rev-vdW-DF2 run on MoO2Br2* → MoOBr2* + O* on Mo3Si(110), Si-terminated, 7.4 CH3 nm⁻² precoverage, 1.35 nm² cell (remark: the layer has a lower arrangement that the search missed; the layer rearranges into a higher form than its reference, and a lower one may exist) finished: Mo-O distance in the transition state (breaking bond) = 2.60 Å, magnitude of the transition state's imaginary frequency (rigid slab) = 79 cm-1, net Bader charge on the adsorbate in the transition state = -2.90 e
rev-vdW-DF2 run on loss of one O atom from adsorbed MoO2F2 to the Mo(110) surface, leaving MoOF2* and O*, at a zinc precoverage of 14.3 atoms per nm², 1.12 nm² cell (remark: the barrier may be too high, as the path starts above the reactants' lowest state) finished: Mo-O distance in the transition state (breaking bond) = 3.13 Å, magnitude of the transition state's imaginary frequency (rigid slab) = 36 cm-1, net Bader charge on the adsorbate in the transition state = -1.38 e, zero-point correction to the forward barrier = -0.03 eV